First-principles data

crystal; system; method; remark; trap energy ET − EV for the +2/+1 transition, with respect to the Si0.75Ge0.25 valence band [eV]
an O vacancy with added 2 F near the interface of SiO2 on Si0.75Ge0.25(001) strained to Si; 0.3 Å into the Si0.75Ge0.25 from interface 1; HISS; "one site in one model; a metastable level in HSE06; includes a wider rearrangement of the stack; the same calculation in HSE06 missed its lab check"; 0.05